Simulation summary

Q: What does HSE06 give for SnGe2O6 (C222)?
A: The calculated band gap is 4.4 eV.

Task: estimate the PET-MAD-S 1.6 (machine-learned potential) result for Li2FCl (P4/mmm).
Answer: formation energy -2.4 eV per atom

Task: estimate the GFN1-xTB (tight binding) result for WMo3Se8 (P-6m2) (remark: doubtful: it relaxed to a cell whose proportions differ from the given one's by over 8%).
Answer: volume 20 Å3/atom

Q: What does HSE06@PBE give for zinc-blende SiGe (F-43m) (+2.25% shear strain between [110] and [001])?
A: The calculated smallest valence-to-conduction band gap at the same k-point is 2.321 eV.

Q: What does PBE give for B27 iron monoboride (under biaxial strain of -1.2% in the (001) plane)?
A: The maximum distance from B to its first-shell neighbors is 1.783 Å and the out-of-plane strain normal to (001) is 0.991 %.

Q: What does revPBE give for NaLiCr2F8 (Immm) (+0.8% biaxial strain in the (100) plane) (remark: doubtful: it includes the strain energy of another functional's geometry)?
A: The energy relative to the unstrained structure is -2.382 meV atom⁻¹.

Task: estimate the PBE result for WC-type tungsten mononitride (under biaxial strain of +3% in the (0001) plane).
Answer: lowest q = 0 optical phonon frequency ν_opt (minus sign if imaginary) 407.6 1/cm

Task: estimate the PBE+D3(BJ) result for In4SbP3 (P-43m).
Answer: lowest q = 0 optical phonon frequency ν_opt (minus sign if imaginary) 59.36 1/cm